DFT results

Compound; Symmetry; Method; Result; measured
RbRuOF4; P21/m; r²SCAN+rVV10; "density ρ 4.46 g/cm3; energy above the lowest-energy combination of other phases -18 meV per atom; cohesive energy 4.24 eV/atom"; -
LuSBr; Pmmn; r2SCAN; "density ρ 5.39 g/cm3; energy above the lowest-energy combination of other phases -18 meV per atom"; density 5.67 g/cm³ (FeOCl type, X-ray density)
Sr2Mn2NiSb4; P4mm; r2SCAN; "density ρ 6.07 g/cm3; cohesive energy 3.44 eV/atom; Fermi-level density of states 0.367 per eV per atom"; -
La3Gd3AuBi2; P-62m; r2SCAN; "density ρ 8.65 g/cm3; energy above the lowest-energy combination of other phases -18 meV per atom; cohesive energy 4.37 eV/atom; Fermi-level density of states 0.76 per eV per atom"; -
RhPtAg2Cd4; P4mm; r²SCAN+rVV10; "density ρ 11.52 g/cm3; cohesive energy 3.12 eV/atom; Fermi-level density of states 0.311 per eV per atom"; -
ordered W0.5Mo0.5F3; P2/c; r²SCAN+U; density ρ 5.75 g/cm3; -
HfTaCo2H6; Amm2; r2SCAN; "density ρ 10.96 g/cm3; energy above the lowest-energy combination of other phases 14 meV per atom; cohesive energy 4.01 eV/atom; Fermi-level density of states 0.23 per eV per atom"; -
Co2Ni3Zn5; C2221; r2SCAN; "density ρ 8.50 g/cm3; energy above the lowest-energy combination of other phases 94 meV per atom; cohesive energy 3.16 eV/atom; Fermi-level density of states 0.55 per eV per atom"; -
Co2(OH)3Br; R-3m; PBE; "density ρ 3.96 g/cm3; energy above the lowest-energy combination of other phases 100 meV per atom; cohesive energy 3.84 eV/atom"; -
CoB; R-3m; r2SCAN; "density ρ 6.98 g/cm3; energy above the lowest-energy combination of other phases 288 meV per atom; cohesive energy 5.46 eV/atom; Fermi-level density of states 0.17 per eV per atom"; CoB (orthorhombic, Pnma): density 7.25 g/cm³
BaMg2Bi2; P-3m1; r2SCAN; "density ρ 5.86 g/cm3; energy above the lowest-energy combination of other phases -99 meV per atom; cohesive energy 2.80 eV/atom"; density 5.95 g/cm³ (Al2CaSi2 type, X-ray density)
CoF2; P-3m1; r²SCAN+rVV10; "density ρ 4.55 g/cm3; energy above the lowest-energy combination of other phases 95 meV per atom; cohesive energy 4.42 eV/atom"; CoF2 (P42/mnm): density 4.43 g/cm³, cohesive energy 4.37 eV per atom (heats of formation)